Calculated properties

crystal, symmetry, theory, heat of formation [eV atom⁻¹]
Pb2Hg2S3Te, R3m, SevenNet-l3i5 (machine-learned potential), -0.22